Computed values

With transition-state theory on rev-vdW-DF2//r²SCAN+rVV10, we obtain for the reaction O-H* + MoOF4 → O-MoOF3* + HF on a-Ta₂O₅ (4.7 OH/nm²) (A = 1.27 nm², P = 10 Pa) (remark: this method missed its lab check on sticking probabilities; a lower path may exist; a proton moves first, over the path's highest saddle; includes a surface proton's move; one patch of a glass that a learned potential made; the slab has a lower form; with estimated vibrations) a log10 of the net rate per site in s⁻¹, ignoring competing reactions (150 °C) of 4.3, a log10 of the net rate per site in s⁻¹, ignoring competing reactions (250 °C) of 4.2, a log10 of the net rate per site in s⁻¹, ignoring competing reactions (350 °C) of 4.2 and a log10 of the net rate per site in s⁻¹, ignoring competing reactions (450 °C) of 4.1.
Calculations on the reaction O-H* + HfCp2Me2 → O-Hf(C5H5)Me2* + CpH (HfCp2Me2 = bis(cyclopentadienyl)dimethylhafnium) at a full inhibitor layer of bis(dimethylamino)dimethylsilane (bound by SiMe2(NMe2)2 + H* → SiC4H12N* + C2H7N; 1.7 per nm²), less one molecule per cell, on a-HfO₂ (6.7 OH/nm²) (A = 1.19 nm², P = 10 Pa) with transition-state theory on HSE06-D3(BJ)//r²SCAN+rVV10 (remark: not checked against measurements; from a constrained structure, not a true saddle; includes a rearrangement of the surface; one patch of a glass that a learned potential made; with estimated vibrations) yield a log10 of the net rate per site in s⁻¹, ignoring competing reactions (150 °C) of -11.8, a log10 of the net rate per site in s⁻¹, ignoring competing reactions (250 °C) of -8.3 and a log10 of the net rate per site in s⁻¹, ignoring competing reactions (350 °C) of -7.3.